First-principles data

With PBEsol, we obtain for BaGeAs2O8 (C2/m, monoclinic) a lowest q = 0 optical phonon frequency ν_opt (minus sign if imaginary) of 53.18 cm^-1, a ⟨ε_∞⟩ of 3.397 and a long-wavelength refractive index n_∞ averaged over polarisation directions of 1.843.

With r2SCAN, we obtain for IrBa2O4 (I4/mmm, tetragonal) (under biaxial strain of -1% in the (110) plane) a lowest q = 0 optical phonon frequency ν_opt (minus sign if imaginary) of 95.50 cm^-1.

Calculations on Al2Pd5La (I4/mmm, tetragonal) with r2SCAN yield a lowest q = 0 optical phonon frequency ν_opt (minus sign if imaginary) of 76.73 cm^-1.

With PBEsol, we obtain for GaLiRbCsH6 (P3m1, trigonal) a lowest q = 0 optical phonon frequency ν_opt (minus sign if imaginary) of 56.72 cm^-1, a ⟨ε_∞⟩ of 3.840 and a long-wavelength refractive index n_∞ averaged over polarisation directions of 1.960.